AcBr3 (P63/mmc)
functional: r²SCAN+D4
theoretical density: 4.75 g/cc
energy relative to competing phases: 220 meV per atom
observed: AcBr3 (P63/m): density 5.85 g/cm³ (298 K)

ScTaVB6 (P-6m2, no. 187), ISPIN = 1
functional: r²SCAN
theoretical density: 7.11 g/cc
cohesive energy (E_coh): 6.82 eV/atom
density of states at the Fermi level: 0.28 per eV per atom